First-principles data

formula; symmetry; case; theory; remark; result
Mo; Im-3m; Ar migration by the interstitial mechanism, at the highest saddle for diffusion in three dimensions, Ar next to 5 Mo; r2SCAN; -; "shortest Ar-Mo interatomic distance 2.19 Å; Ar offset from the nearest ideal Mo position 1.60 Å; Ar jump distance 1.12 Å"
In-Ga-O in the amorphous phase (In:Ga at. ratio 3:1); -; "In atom (bonded to 6 O; 3.47 Å from the defect) at interstitial H (charge -1; as a hydroxyl; nearest metals In at 2.6 Å, Ga at 2.6 Å, In at 2.8 Å, In at 2.8 Å and In at 3.1 Å)"; LAK on r2SCAN geometries; "such values missed their lab check, which had only other elements; a learned potential made the glass; it may ionize in a larger cell; metals trap two of the electrons, and in HSE06 such forms are almost never as stable as charge +1; includes a lasting rearrangement of the glass"; ¹¹⁵In NMR quadrupolar coupling parameter C_Q 215 MHz
a-Ta2O5 slab with 4.7 surface OH per nm²; -; "reaction O-H* + Ru(EtCp)2 → O-Ru(EtCp)* + EtCpH (Ru(EtCp)2 = bis(ethylcyclopentadienyl)ruthenium) at a full inhibitor layer of trimethoxy(propyl)silane (bound by Si(nPr)(OMe)3 + H* → SiC5H13O2* + CH4O; 1.6 per nm²), less one molecule per cell,, 1.27 nm² cell"; rev-vdW-DF2//r2SCAN+rVV10; "not checked against measurements; from a constrained structure, not a true saddle; one patch of a glass that a learned potential made; the slab has a lower form"; "transition-state energy relative to the separated reactants -0.06 eV; ΔE‡ (from the adsorbed state) 0.95 eV; change in transition-state energy due to the inhibitor (inhibited − uninhibited, most favorable site on each) -0.34 eV"
interstitial hydrogen in amorphous InGaZnO4 quenched at 270 K/ps; -; mean over sites; HSE06; "a learned potential made the glass; not checked against measurements; in r2SCAN it would probably ionise first at some sites"; lowest barrier for a single H hop between metal atoms, charge state -1 0.84 eV
hydroxylated monoclinic ZrO2(-111), with 4.5 bridging OH per nm²; -; "reaction [C4H9S]* + MoCl5 → Cl* + [C4H9S]MoCl4 at a full inhibitor layer of butanethiol (bound by BuSH + OH* → C4H9S* + H2O; 3.0 per nm²), less one molecule per cell,, 1.33 nm² cell"; HSE06-D3(BJ)//r2SCAN+rVV10; "not checked against measurements; in the adsorbed product the ligand only bridges to the surface"; energy change of reaction from isolated reactants to adsorbed products -2.49 eV
amorphous HfF4; -; top Hf atom (originally bonded to 6 F), 1.39 nm² cell; r2SCAN+rVV10; one site of one small amorphous model; "Bader charge on Hf 2.89 e; minimum bond length of the Hf atom to the surface 2.06 Å"
amorphous In-Ga-Zn-O (In:Ga:Zn = 5:1:3); -; O atom (bonded to 1 In, 1 Ga and 2 Zn at 1.93 to 2.17 Å), defect-free, quenched sample 4; r2SCAN; "such values missed their lab check; a learned potential made the glass"; "¹⁷O quadrupolar coupling constant C_Q 2.09 MHz; electric field gradient asymmetry parameter 0.73"
gaseous Mo(CO)4(NH3)⁻; -; doublet, anion of: amminetetracarbonylmolybdenum; ωB97X-D3(BJ); -; "length of the shortest bond between central Mo and ligand C 1.920 Å; longest Mo–C distance from the central atom to a ligand 2.024 Å; Mo–N distance 2.358 Å; minimum bond angle θ(C–Mo–C) 88 deg; largest angle subtended at Mo by two C atoms 168 deg; C-Mo-N bond angle (min.) 89 deg"
the gas-phase silylation SiH3N(CH3)2 + SiH4 → Si2H6 + HN(CH3)2; -; -; CCSD(T)//ωB97X-D3(BJ); not checked against measurements; enthalpy change from reactants to products at 298 K 50.0 kJ mol⁻¹
cubic GaSb; F-43m, #216; Ge on Sb's site at the coherent twin boundary on (111), a rotation twin, charge -1; r2SCAN; not checked against measurements; "dopant segregation energy at the site closest to the fault plane, taken from the side of the polar fault with the lower dopant energy, negative values meaning segregation is favored 0.037 eV; dopant segregation energy at the most favorable site near the fault, taken from the side of the polar fault with the lower dopant energy, negative values meaning segregation is favored 0.001 eV"
gaseous Ir(NH2)2; -; name: diamidoiridium; ωB97M-V without VV10//ωB97X-D3(BJ); not checked against measurements; average static electronic dipole polarizability 9.59 Å³
bare wurtzite ZnO(10-10); -; reaction Zn* + CH3COOH(g) → Zn(CH3COO)* + H* (on O) at a top Zn atom (originally bonded to 3 O), 1.34 nm² cell; HSE06-D3(BJ)//r2SCAN+rVV10; not checked against measurements; energy change on ligand uptake -2.33 eV
the reaction CH2C(O)CHCC(C)CC* + O* → CHC(O)CHCC(C)CC* + OH* on Ru(10-11); -; -; rev-vdW-DF2; this method missed its lab check; energy barrier measured from the isolated adsorbed reactants 1.22 eV
(10-14) CoCl2; -; reaction Co* + 2 Cl* + 2 NMe3(g) → Co vacancy + CoCl2(NMe3)2(g) at a top Co atom (originally bonded to 5 Cl), 1.49 nm² cell; r2SCAN+rVV10; not checked against measurements; overall reaction energy, normalized per atom removed 0.09 eV
oxygen impurity at the Σ5 (210)[001] symmetric tilt boundary in fcc iridium; -; interstitial, 6.05 solute atoms per nm²; PBEsol + SOC + Landauer transport; "the same calculation in r2SCAN missed its lab check on pure metals' clean boundaries; the solute changed the boundary's structure"; "segregation-induced change in GB specific resistance 0.202 fΩ m²; area-normalized resistance 0.701 fΩ m²; average reflection probability R 57.8 %; Landauer conductance divided by cross-sectional area 0.8251 ×10¹⁵ S/m²"
methylated a-SiO2 representing SiOCH, with surface densities of 2.8 nm⁻² for Si-CH3 and 1.4 nm⁻² for OH; -; "reaction triazole → C2H2N3* + H* (by N-H scission, opening one of the surface's Si-O bonds; triazole = 1,2,4-triazole), 1.45 nm² cell"; r2SCAN+rVV10; "not checked against measurements; one patch of a glass that a learned potential made; the slab may have a lower form"; energy change of reaction from isolated reactants to adsorbed products 0.49 eV